First-principles data

In2Ga5GeP2Sb6 [#1] (close pair) was studied in PBEsol, where its electronic density of states near the Fermi level (within about 0.4 eV) equals 0.123 states/eV per atom and its pairwise interaction energy ΔE_int (positive = repulsive) equals -0.134 eV.

Within HISS, Zr5Ge3N [#193] is found to have an electronic density of states near the Fermi level (within about 0.4 eV) of 0.334 states/eV per atom.

In substituting for Pd in MgPt5Pd2 [C2/m] (1 in 8) was studied in HSE06, where its electronic density of states near the Fermi level (within about 0.4 eV) equals 0.603 states/eV per atom.

Within r2SCAN, Mg7Sb [#187] (remark: doubtful) is found to have an electronic density of states near the Fermi level (within about 0.4 eV) of 0.374 states/eV per atom.

hP12-WB2 [P63/mmc] was studied in vdW-DF3-opt1, where its electronic density of states near the Fermi level (within about 0.4 eV) equals 0.271 states/eV per atom.

MoRu3Al2 [#65] was studied in OFR2, where its electronic density of states near the Fermi level (within about 0.4 eV) equals 0.376 states/eV per atom.

Zr4SnS8 [#166] was studied in rev-vdW-DF2, where its electronic density of states near the Fermi level (within about 0.4 eV) equals 0.396 states/eV per atom.

Sr2Ni2S5O [#38] was studied in r2SCAN, where its electronic density of states near the Fermi level (within about 0.4 eV) equals 0.400 states/eV per atom.